Computed values

Mg9 Si5 in R3̄c, rhombohedral was studied in DFT (r2SCAN), where its basal-plane hole effective mass equals 1.1 m_e and its hole effective mass along the c axis equals 0.11 m_e.
Ce2 Cu1 K1 S5 in I4/mcm, tetragonal was studied in DFT (r2SCAN), where its basal-plane hole effective mass equals 1.0 m_e and its hole effective mass along the c axis equals 1.1 m_e.
Gd1 P2 S6 Tl1 in P2₁, monoclinic was studied in r2SCAN+rVV10, where its m*h,a equals 0.53 m_e, its mh* along b equals 2.5 m_e and its out-of-plane hole effective mass (⊥ ab) equals 8.8 m_e.
Rb2PbSnO4 in Pmn21 was studied in DFT (r2SCAN), where its m*h,a equals 0.35 m_e, its mh* along b equals 31 m_e and its hole effective mass along the c axis equals 36 m_e.
Ag2 Rb2 Se4 Ti1 in C222, orthorhombic was studied in r2SCAN+rVV10, where its m*h,a equals 0.48 m_e, its hole effective mass along the c axis equals 0.55 m_e and its mh* along b equals 39 m_e.
Within DFT (r2SCAN), Ca2 Cu1 F2 O10 Te4 in P1̄, triclinic is found to have a hole mass mh at 19 degrees from [101̄] of 23 m_e and a hole mass mh at 11 degrees from [110] of 32 m_e.
CoFeTa4O12 in Cmmm was studied in r2SCAN+U, where its hole effective mass along the c axis equals 7.0 m_e.
TiNF in Pmmn was studied in r2SCAN+rVV10, where its mh* along b equals 0.19 m_e and its m*h,a equals 0.35 m_e.